## non-crystalline Ga-Zn oxide of metal composition Ga:Zn = 5:1, Ga atom (neighbours O at 1.87, 1.89 and 1.92 Å; H at 1.81 Å; nearest metal Ga at 2.62 Å; 1.58 Å from the defect) at an O vacancy holding one H (charge 0; as H on metal; the missing O was bonded to 2 Ga and 1 Zn; nearest metals Ga at 1.6 Å, Ga at 1.9 Å, Zn at 2.3 Å, Ga at 3.0 Å and Ga at 3.3 Å)
HSE06 on r2SCAN geometries results
remark: a learned potential made the glass; this form is never the stable one in HSE06
integrated s spin density within the atom's PAW sphere: 0.030 electrons
atomic p spin population (PAW sphere): 0.039 electrons
net spin of d character in the atom's projector augmented-wave sphere: 0.022 electrons

## cleavage of SiH₃Cl* into SiH₃* + Cl* on a tetragonal MoSi₂(112) slab terminated by Si and pre-covered by 1.8 C₆H₆ per nm², supercell area of 1.65 nm²
RPBE//rev-vdW-DF2 results
remark: an adsorbed state may be short-lived
reverse reaction barrier with respect to separately adsorbed products: 1.57 eV